DFT results

H/Si(001)-(2×1) with rebonded SB-type steps, reaction SiHCl3(g) + H* → SiHCl2* + HCl(g) (exchange with a surface group; the two bonds swap partners) at a surface Si atom that is rebonded to a step, 4.73 nm² supercell by rev-vdW-DF2//r2SCAN+rVV10 (remark: not checked against measurements) → binding energy before reaction (negative if bound) -0.32 eV, energy of the separated products relative to the separated reactants 0.43 eV, energy change from separated reactants to products still adsorbed on the surface 0.25 eV, desorption energy E_des (gaseous product) 0.18 eV
amorphous SiO2 with 4.1 OH per nm², etch step (*O)SiF3 + MeOH(g) → *OH + SiF3(OCH3)(g) (MeOH breaking the last Si-O back bond; once the site has reacted with 2 HF), at the Si that starts bonded to F at 1.56, F at 1.57, F at 1.57 and O at 1.60 Å, whose 1.60 Å bond breaks, 1.45 nm² cell by rev-vdW-DF2//r2SCAN+rVV10 (remark: not checked against measurements; one patch of a glass that a learned potential made; one site of one small amorphous model; the surface is metastable, as it has a lower form) → binding energy of the reactant to the surface (negative if bound) -0.69 eV, ΔE_rxn with reactants and products at infinite separation 0.28 eV, energy of reaction for the most favourable site examined, with reactants and products at infinite separation 0.04 eV, relative energy of the adsorbed product state (separated reactants = 0) -0.34 eV